Computed values

## Ni₆In₂C (Fm3̄m, cubic)
DFT-LDA results
DOS within ~0.2 eV of EF: 0.638 states/eV per atom